Simulation summary

Cs3Be2Cl8 (R-3m); r2SCAN+rVV10; cell volume per atom 29 Å^3/atom
Rb2PbBr4 (Pbam); r2SCAN+rVV10; modulus of rigidity 7.3 GPa; E 19.2 GPa; Poisson ratio 0.31; calculated density 4.36 g/cm^3; bulk modulus under hydrostatic loading 16.6 GPa; universal anisotropy 0.52
rhombohedral Ba2NiGe (No. 160); HSE; calculated band gap 0.0 eV
tetragonal CoCrGeO6 (No. 102); HSE; calculated minimum direct band gap 1.06 eV
tetragonal La2ZrPt4Ga3 (No. 115); r²SCAN; reflectance at a wavelength of 450 nm 42 %; reflectance at a wavelength of 550 nm 50 %; reflectance at a wavelength of 633 nm 48 %; reflectance at a wavelength of 650 nm 48 %
SrSiTeO6 (P-31c); r2SCAN shifted to the HSE06 gap; lowest photon energy with direct absorption coefficient α_dir ≥ 1 μm⁻¹ 5.77 eV; calculated offset of the absorption onset above the band gap 0.33 eV; lowest photon energy with direct absorption coefficient α_dir ≥ 10 μm⁻¹ 6.13 eV; coefficient of direct absorption for 589 nm light 0.00 per μm; ideal solar conversion efficiency of a 0.5 micron thick PV cell without phonon-assisted absorption 0.0 %
orthorhombic Ca2NiPt2 (No. 71); r²SCAN; CIELAB lightness L* 75; CIELAB a* (+ red, − green) 1; b* (CIELAB color) 1; C* value in CIELAB color space 1
tetragonal SrZn6Si2 (No. 123); r²SCAN; ħω_p 5.38 eV; rms Fermi velocity ⟨v_F²⟩^(1/2) 9.82 ×10⁵ m/s; product of resistivity and mean free path 17.6 ×10⁻¹⁶ Ω m²; lowest plasma frequency ωp 5.08 eV; plasma frequency along the direction where it is highest 5.95 eV; ρλ along the most favorable axis 15.0 ×10⁻¹⁶ Ω m²